According to r²SCAN + spin-orbit coupling, Ag2Al2Te3Se (C2, #5) has a spin-orbit split-off energy of 0.54 eV, a valence-band spin splitting of 16 meV, a k-linear spin-splitting coefficient of the valence band of 0.38 eV Å, a conduction band spin-splitting energy of 0.00 meV and a conduction band spin splitting parameter αc of 0.14 eV Å.